Simulation summary

When aqueous [BaCl(OH)(H2O)7] (distorted tricapped trigonal prismatic, singlet) is calculated with ωB97M-V/SMD//B3LYP-D4 with no outer waters, the Wiberg bond order of the Ba–Cl bond is 0.08 and the Ba–OH2 Wiberg bond index is 0.04.
We ran r2SCAN on a neutral N vacancy in VN (P-6m2) (rich limits set by the pure elements or spontaneous vacancies, ignoring other compounds) (remark: not checked against measurements) and found that its energy of formation at V-rich chemical potentials is 1.16 eV and its energy of formation at N-rich chemical potentials is 3.87 eV.
When Ti(CH₃CH(CH₂)CH₃)I3* + H* → TiI₃* + CH₃CH(CH₃)CH₃* on the Al-terminated Al₃Ti(110) surface is calculated with rev-vdW-DF2 (remark: this method puts whole depositions too far uphill), the energy change of the surface reaction, each species adsorbed on its own is -0.62 eV.
When SiF<sub>3</sub>* -> SiF<sub>2</sub>* + F* on IrSi(011) with Si termination, in the b < a < c setting is calculated with RPBE//rev-vdW-DF2, the energy barrier for the surface reaction from the adsorbed initial state is 0.26 eV.
We ran HSE06 on Hf-substitutional Mo in freestanding ML 1T-HfSe<sub>2</sub> (remark: a shallow level, mostly set by the cell's size; depends on the cell's size; such values missed their lab check) and found that its E(0/-1) - E<sub>VBM</sub> is 0.21 eV, its E<sub>CBM</sub> - E(0/-1) is 1.16 eV and its defect level ε(0/-1) with respect to the vacuum level is -5.93 eV.
We ran rev-vdW-DF2 on the CH<sub>3</sub>NC(CH<sub>3</sub>)(O)O adsorbate on Cu(111) (remark: some starts fell apart, so it may be short-lived) and found that its minimum adsorbate–surface N–Cu distance is 2.07 Å, its minimum adsorbate–surface C–Cu distance is 2.33 Å, its minimum adsorbate–surface O–Cu distance is 2.04 Å, its longest intra-adsorbate C-N bond length is 1.50 Å, its r(C–C) within the adsorbate is 1.52 Å and its longest intra-adsorbate C-O bond length is 1.46 Å.
We ran DD-RSH-CAM on a Ti interstitial defect in zinc selenide (ZnSe) (remark: a lower state may be missing; a charge may not be stable; a further charge may be stable; this method missed its lab check) and found that its highest stable charge state is 3 e.
We ran r2SCAN+rVV10 on the etch step (*N)2(*NH)Si(NH2) + HF(g) + NH3(g) → (*N)2(*NH)SiF + NH3(g) + NH3(g) (HF replacing NH2, with NH3 as the proton's relay) on a-Si<sub>3</sub>N<sub>4</sub> with 4.3 NH<sub>2</sub>/nm² and 4.3 NH/nm² (at the silicon atom originally bound to nitrogen at 1.71, 1.71, 1.81 and 1.85 Å, with the 1.71 Å bond being cleaved, 1.16 nm² slab model) (remark: one patch of a glass that a learned potential made; one site of one small amorphous model; the surface is metastable, as it has a lower form) and found that its E<sub>HOMO</sub> (slab, before reaction, vs. vacuum) is -4.52 eV and its vacuum-referenced lowest unoccupied eigenvalue of the slab prior to the step is -0.78 eV.
When gaseous AlBr3(thf)⁺ (doublet, cation of: tribromo(tetrahydrofuran)aluminium) is calculated with ωB97X-D3(BJ), the maximum Br-Al-O angle is 111 °.
When TiO<sub>2</sub> (rutile phase, 8-f.u. supercell, 1 Ti replaced with Zr) (monodomain epitaxial (001) film, misfit strain 0%, C2/m symmetry, a ≤ b in the ideal rutile setting, at 0 K and constant strain) is calculated with r2SCAN+rVV10 with PBEsol's Born charges and ε∞ (remark: this method missed its lab check; undoped rutile TiO2 comes out much too soft), the min. principal dielectric constant (static) is 144, the second-largest principal static dielectric constant is 169 and the static dielectric constant ε<sub>s</sub> (largest principal component) is 255.
We ran r2SCAN on an O atom (neighbours Ga at 1.85 Å (which has 4 O), Zn at 2.05 Å (5 O), Zn at 2.12 Å (5 O), In at 2.19 Å (5 O); 3.77 Å from the defect) at interstitial H (charge -1; as H on metal; nearest metals Zn at 1.6 Å, In at 1.9 Å, Zn at 2.6 Å, Ga at 3.0 Å and In at 3.3 Å) in amorphous InGaZnO4 (remark: not checked against measurements; a learned potential made the glass; usually not the lowest form at this charge; without the cell's charged background, about 0.2 eV higher per unit of positive charge; with the core hole its sign may differ) and found that its initial-state ΔBE(O 1s) vs. the O mean in the defect-free film is 0.07 eV and its initial-state chemical shift of the O 1s XPS binding energy from the same atom's defect-free value is -0.53 eV.
When a single Ne atom on a freestanding 1H-WS<sub>2</sub> monolayer with one S vacancy in the top surface (in its physisorption well on the upper side) is calculated with HSE06-D3(BJ) on r2SCAN+rVV10 geometries, the calculated band gap at Γ for a periodic sheet of 80 atoms is 1.93 eV.